[HISS] monoclinic AuO(110) surface (space group P21/c), 14.0 Å thick: computed electronic band gap = 0.69 eV